Computed values

With LDA, we obtain for Lu2Mn3NiSi4 (C222, No. 21) an average DOS within approximately ±0.2 eV of the Fermi level of 0.694 states/eV per atom, a spin polarisation of the electronic states near the Fermi level of -22.42 % and a maximum local spin moment of 1.517 μB.
With BLYP, we obtain for Mg2CoSn (P63/mmc, No. 194) (-1% uniaxial strain parallel to [11-20]) an average DOS within approximately ±0.2 eV of the Fermi level of 0.547 states/eV per atom.
Calculations on Cu2CdPbS2Se2 (C2, No. 5) with SG4 yield an average DOS within approximately ±0.2 eV of the Fermi level of 0.239 states/eV per atom.
Calculations on scandium monoselenide (ScSe) (P-6m2, No. 187) with rev-vdW-DF2 yield an average DOS within approximately ±0.2 eV of the Fermi level of 1.414 states/eV per atom, an average Fermi velocity of 2.213 10⁵ m/s, a direction-averaged ωp of 3.646 eV, an ab-plane unscreened plasma frequency of 3.801 eV, an intraband plasma frequency ωp (E ∥ c) of 3.315 eV and a direction-averaged ρλ of 10.45 10⁻¹⁶ Ω m².
With r2SCAN, we obtain for anti-ThCr2Si2-type Er2BiO2 (I4/mmm) an average DOS within approximately ±0.2 eV of the Fermi level of 2.069 states/eV per atom, a spin polarisation of the electronic states near the Fermi level of -94.56 % and a maximum local spin moment of 2.786 μB.
With LAK, we obtain for MgScCu4 (F-43m, No. 216) (-2% uniaxial strain parallel to [111]) an average DOS within approximately ±0.2 eV of the Fermi level of 0.482 states/eV per atom.
With SG4, we obtain for Mo8Pd (I4/mmm, No. 139) an average DOS within approximately ±0.2 eV of the Fermi level of 0.960 states/eV per atom.
With PBEsol, we obtain for HfTi2Mo (Immm, No. 71) an average DOS within approximately ±0.2 eV of the Fermi level of 1.169 states/eV per atom, an average Fermi velocity of 3.025 10⁵ m/s, a VRH shear modulus G of 58.06 GPa, a modulus of elasticity (Hill average) of 152.2 GPa, a Poisson's ratio (Voigt–Reuss–Hill average) of 0.311 and an aggregate compressional wave velocity VP of 4.888 km/s.
Calculations on Zr2Zn2GaSn (P-6m2, No. 187) with HSE06 yield an average DOS within approximately ±0.2 eV of the Fermi level of 0.232 states/eV per atom, a VRH shear modulus G of 64.41 GPa, a modulus of elasticity (Hill average) of 162.1 GPa, an elastic constant C11 of 194.8 GPa, an elastic constant C12 of 73.15 GPa and an elastic constant C13 of 79.70 GPa.
With PBEsol, we obtain for WPtRh (I4mm, No. 107) an average DOS within approximately ±0.2 eV of the Fermi level of 0.716 states/eV per atom, an average Fermi velocity of 5.223 10⁵ m/s, a VRH shear modulus G of 140.5 GPa, a modulus of elasticity (Hill average) of 363.3 GPa, an elastic constant C11 of 532.7 GPa and an elastic constant C12 of 121.0 GPa.
With r2SCAN, we obtain for HfPdGa (P-6m2, No. 187) an average DOS within approximately ±0.2 eV of the Fermi level of 0.604 states/eV per atom and an average Fermi velocity of 4.689 10⁵ m/s.
With r²SCAN-L, we obtain for YAuAgAl (F-43m, No. 216) (in the YAuAgIn lattice) an average DOS within approximately ±0.2 eV of the Fermi level of 0.420 states/eV per atom and an average Fermi velocity of 6.798 10⁵ m/s.
With PBEsol, we obtain for Zr2Se (P-3m1, No. 164) (in the Zr2S lattice) an average DOS within approximately ±0.2 eV of the Fermi level of 0.457 states/eV per atom and an average Fermi velocity of 3.598 10⁵ m/s.
Calculations on Ti4ZnInN2 (P-6m2, No. 187) (-3% axial strain along [1-100] at fixed cross-section) with r2SCAN yield an average DOS within approximately ±0.2 eV of the Fermi level of 0.448 states/eV per atom, a strain energy of 11.81 meV atom⁻¹ and a stress along the uniaxial loading direction (positive for tension) of -9.748 GPa.
Calculations on Ga3BAsSb2P (Pm, No. 6) with r²SCAN+SOC yield an average DOS within approximately ±0.2 eV of the Fermi level of 0.038 states/eV per atom.
With r2SCAN, we obtain for SrAgZn2Ga (Imm2, No. 44) an average DOS within approximately ±0.2 eV of the Fermi level of 0.426 states/eV per atom, a direction-averaged ωp of 5.282 eV and a direction-averaged ρλ of 14.34 10⁻¹⁶ Ω m².
Calculations on Nb3IrPt2 (P4/mmm, No. 123) with HSE06 yield an average DOS within approximately ±0.2 eV of the Fermi level of 0.513 states/eV per atom.
Calculations on CrAg3Se4 (P-43m, No. 215) with TASK yield an average DOS within approximately ±0.2 eV of the Fermi level of 0.497 states/eV per atom, a spin polarisation of the electronic states near the Fermi level of 58.74 % and a maximum local spin moment of 2.752 μB.
With r2SCAN, we obtain for Ti4ZrCu (P4/mmm) an average DOS within approximately ±0.2 eV of the Fermi level of 0.942 states/eV per atom, a direction-averaged ωp of 3.183 eV, an ab-plane unscreened plasma frequency of 3.254 eV, an intraband plasma frequency ωp (E ∥ c) of 3.035 eV, a direction-averaged ρλ of 15.74 10⁻¹⁶ Ω m² and a basal-plane ρλ of 14.55 10⁻¹⁶ Ω m².
With r²SCAN+D3(BJ)-ATM, we obtain for Sc3Cu2Zn (P4/mmm, No. 123) an average DOS within approximately ±0.2 eV of the Fermi level of 0.623 states/eV per atom.
With HSE06, we obtain for Ti2V2CN3 (Pm) an average DOS within approximately ±0.2 eV of the Fermi level of 0.217 states/eV per atom.
With r2SCAN, we obtain for Ga4AlN2As3 (R3m, No. 160) ((0001) biaxial strain, ε∥ = +1%, ε⊥ = 0) an average DOS within approximately ±0.2 eV of the Fermi level of 0.092 states/eV per atom, a strain energy of 2.297 meV atom⁻¹ and an average in-plane stress (tensile positive) of 1.999 GPa.
With mBEEF, we obtain for YHfZr2 (P4/mmm, No. 123) an average DOS within approximately ±0.2 eV of the Fermi level of 1.585 states/eV per atom and an average Fermi velocity of 3.365 10⁵ m/s.
Calculations on HfCu4Zn (F-43m, No. 216) with LDA yield an average DOS within approximately ±0.2 eV of the Fermi level of 0.200 states/eV per atom.
Calculations on MgAuAgIn (F-43m) with HSE06 yield an average DOS within approximately ±0.2 eV of the Fermi level of 0.183 states/eV per atom, an average Fermi velocity of 16.22 10⁵ m/s, a VRH shear modulus G of 23.82 GPa, a modulus of elasticity (Hill average) of 65.27 GPa, an elastic constant C11 of 92.62 GPa and an elastic constant C12 of 79.55 GPa.
With PBEsol+SOC, we obtain for MgSc3Ru2 (P4/mmm, No. 123) an average DOS within approximately ±0.2 eV of the Fermi level of 0.613 states/eV per atom.
With LDA, we obtain for Pd3Zn2Al (Cmmm, No. 65) (in the Cu3Zn2Al lattice) an average DOS within approximately ±0.2 eV of the Fermi level of 0.372 states/eV per atom.
With LDA, we obtain for Sc4HfCu (P4/mmm) (on the lattice of Sc4HfAg) an average DOS within approximately ±0.2 eV of the Fermi level of 1.379 states/eV per atom.
Calculations on tin triphosphide (SnP3) (Pmm2, No. 25) (in the SnAs3 lattice) with HSEsol yield an average DOS within approximately ±0.2 eV of the Fermi level of 0.270 states/eV per atom.
Calculations on MgZrIrCo (F-43m) (-1.5% biaxial strain in the (110) plane) with WC yield an average DOS within approximately ±0.2 eV of the Fermi level of 0.346 states/eV per atom and an average Fermi velocity of 3.307 10⁵ m/s.
With r²SCAN+SOC, we obtain for MgTiAuCu (F-43m) (on the lattice of MgTiAuAg) an average DOS within approximately ±0.2 eV of the Fermi level of 0.609 states/eV per atom and an average Fermi velocity of 3.504 10⁵ m/s.
With r2SCAN, we obtain for HfZrZnIn (I4/mmm) (at 5 GPa) an average DOS within approximately ±0.2 eV of the Fermi level of 0.757 states/eV per atom.